Computed values

Compound & Space group & Theory & Result \\
\hline
RbBeAuS2 & Cmme, orthorhombic & HSEsol & net spin moment 0.0 Bohr magnetons per atom \\
Li2NiFeO4 & P2/m, monoclinic & r2SCAN meta-GGA & mass per unit volume 4.58 g/cc; E_coh per atom 4.67 eV/atom; electronic density of states at the Fermi level N(EF) 0.31 per eV per atom \\